Calculated properties

α-alumina (R-3c), carbon-for-aluminum substitution neighboring an aluminum vacancy, charge +1, spin 3/2, about C1 symmetry, nucleus: Al with 6 O at 1.83 to 1.98 Å, 1.87 Å from the atom with the most spin; hybrid DFT (HSE06) (remark: a state with opposed spins is lower; the ground state is unsure; the isotropic part lacks core polarization); isotropic component of the aluminum-27 hyperfine interaction -8.86 MHz; ²⁷Al anisotropic hyperfine constant b (A∥ = a + 2b) 0.38 MHz
w-aluminum nitride, carbon-for-nitrogen substitution neighboring a nitrogen vacancy, charge +1, spin 1/2, about Cs symmetry, nucleus: Al with 3 N at 1.90 to 1.92 Å and 1 C at 1.99 Å, 5.98 Å from the atom with the most spin; r²SCAN on HSE06 geometries (remark: the isotropic part lacks core polarization); isotropic component of the aluminum-27 hyperfine interaction 33.1 MHz; ²⁷Al anisotropic hyperfine constant b (A∥ = a + 2b) 4.18 MHz
sinoite (disilicon dinitride oxide), aluminum-for-silicon substitution neighboring a nitrogen vacancy, charge -1, spin 1/2, about C1 symmetry, nucleus: Al with 1 O at 1.73 Å and 2 N at 1.85 to 1.86 Å, part of the defect, 2.69 Å from the atom with the most spin; r²SCAN on HSE06 geometries (remark: the isotropic part lacks core polarization); isotropic component of the aluminum-27 hyperfine interaction -39.5 MHz; ²⁷Al anisotropic hyperfine constant b (A∥ = a + 2b) 5.36 MHz
InGaZnO₄ (IGZO) (P2/m), aluminum-for-gallium substitution neighboring a zinc vacancy, Ga and Zn ordered in rows, charge -1, spin 1/2, about C1 symmetry, nucleus: Al with 5 O at 1.81 to 1.99 Å, part of the defect, 3.98 Å from the atom with the most spin; PBEsol on HSE06 geometries (remark: this charge is never the stable one; the isotropic part lacks core polarization); isotropic component of the aluminum-27 hyperfine interaction -0.46 MHz; ²⁷Al anisotropic hyperfine constant b (A∥ = a + 2b) 0.21 MHz